Computed values

1. Nd2Ni2Ag in No. 65, (010)-oriented surface: r²SCAN OH adsorption energy (r2SCAN) -1.81 eV, r²SCAN adsorption energy of Cl -2.76 eV, atomic chlorine adsorption energy minus OH adsorption energy from the r²SCAN meta-GGA -0.95 eV
2. V2Cu in No. 71, (110)-oriented surface: r²SCAN specific surface energy 2.06 J/m²
3. Ag2SiS3 in P21/c: evGW0 from r2SCAN evGW0 direct band gap 3.04 eV
4. AuO in F-43m: r²SCAN net spin moment 0.00 μ_B/atom
5. SrGaAsO in No. 186: HSE computed bandgap energy 2.15 eV
6. MoMnAs2 in No. 11: r²SCAN net spin moment 0.00 μ_B/atom
7. Cs6BaBr8 in No. 148: HSE computed bandgap energy 5.37 eV
8. Sr2MnZrO6 in No. 225: r2SCAN+U density ρ 5.58 g/cc
9. Ag8Hg3MnGe4O16 in No. 44: r²SCAN ΔEf -0.90 eV per atom
10. Hf2AlSi in No. 38, (111)-oriented surface: r²SCAN specific surface energy 1.82 J/m²
11. In3Te2Se2 in No. 12, (10-1)-oriented surface: r2SCAN+rVV10 E_vac − EF 4.69 eV
12. ZrVAl in No. 38: r²SCAN lowest formation energy of an AB + BA antisite defect pair -0.12 eV
13. CaPb2O2Br2 in No. 12: optB86b-vdW density ρ 6.37 g/cc, E_compound − E_competing phases 2 meV/atom
14. GeIr2O6 in No. 12: r2SCAN+rVV10 net spin moment 0.00 μ_B/atom
15. HeNb10Si6 in P-62m, no spin: r²SCAN ΔEf -0.47 eV per atom
16. AuOCl in R-3: G0W0 with spin-orbit coupling computed bandgap energy 2.67 eV